tetragonal MnPt₂Ni₉ (P4/mmm) was studied in PBE, where its density of states within about 0.4 eV of the Fermi energy equals 1.330 states/eV per atom, its spin polarization around the Fermi energy equals -42.21 % and its max. atomic spin moment ms equals 3.376 Bohr magnetons.
Within LDA, Fe3Ni3O8 (Imm2) (+1.6% uniaxial strain along [001]) (remark: doubtful) is found to have a density of states within about 0.4 eV of the Fermi energy of 0.685 states/eV per atom, a spin polarization around the Fermi energy of -67.50 % and a max. atomic spin moment ms of 3.282 Bohr magnetons.
Within PBE, hexagonal NiMg₂ is found to have a density of states within about 0.4 eV of the Fermi energy of 0.496 states/eV per atom.
Within rev-vdW-DF2, WSnSe4 (Pmn21) (on the lattice of WSnS4) is found to have a density of states within about 0.4 eV of the Fermi energy of 0.464 states/eV per atom.
Within PBEsol, CoWP (Pnma) is found to have a density of states within about 0.4 eV of the Fermi energy of 0.617 states/eV per atom.
trigonal NbTaC₂ (P3m1) was studied in RPBE, where its density of states within about 0.4 eV of the Fermi energy equals 0.323 states/eV per atom.
tetragonal Cu₃Ca₂O₄Cl₂ (I4/mmm) was studied in LDA, where its density of states within about 0.4 eV of the Fermi energy equals 0.286 states/eV per atom, its spin polarization around the Fermi energy equals -0.51 % and its max. atomic spin moment ms equals 0.286 Bohr magnetons.
Within PBE, trigonal Ni₉Fe₂Mn (P-3m1) (biaxially strained by +4.5% in the (0001) plane) is found to have a density of states within about 0.4 eV of the Fermi energy of 0.878 states/eV per atom, a spin polarization around the Fermi energy of -48.15 %, a max. atomic spin moment ms of 3.462 Bohr magnetons, an elastic strain energy of 47.80 meV atom⁻¹ and a mean biaxial stress (tension positive) of 13.69 GPa.
trigonal Sn₄S₃SeTe₄ (P3m1) was studied in PBE+D3(BJ) (remark: doubtful: the average over energy may be far from the value at the Fermi level itself, and can even change the other way), where its density of states within about 0.4 eV of the Fermi energy equals 0.394 states/eV per atom.
Within PBE, tetragonal Al₄Cu₁₅ (P4/mmm) (biaxially strained by -3% in the (001) plane) is found to have a density of states within about 0.4 eV of the Fermi energy of 0.304 states/eV per atom and a mean biaxial stress (tension positive) of -5.023 GPa.
monoclinic Ti₃NbO₈ (P2/m) was studied in r2SCAN (remark: doubtful), where its density of states within about 0.4 eV of the Fermi energy equals 0.314 states/eV per atom.
Within PBEsol, orthorhombic Ni₆GeSi₅ (Pmm2) (-3.6% equibiaxial strain in (001), other strain components zero) is found to have a density of states within about 0.4 eV of the Fermi energy of 0.263 states/eV per atom and a mean biaxial stress (tension positive) of -16.98 GPa.